Formula  Symmetry  Case  Functional  Result
Ga4Al3As7  Cm  neutral As vacancy (site 4 of 7), 28-atom cell, from the pure elements  PET-OMat-S (machine-learned potential)  formation energy 2.91 eV
ordered AgBr₀.₂₅Cl₀.₇₅  P4̄3m, no. 215  -  PET-MAD-S 1.6 (machine-learned potential)  highest zone-centre vibration of the computed cell 189.7 cm⁻¹; energy of mixing from AgBr and AgCl in the F-43m structure 0.452 meV/atom
TaWS₄  Cm, no. 8  isolated sheet, 2 layers  r²SCAN+rVV10  density of states within about 0.2 eV of the Fermi level 0.352 states/eV per atom
Ag3Cr3SeS2Te3  Cm  -  DFT (LDA)  largest spin moment on one atom 2.612 μB; energy of mixing from AgCrSeTe and AgCrSTe in the R3m structure -3.481 meV/atom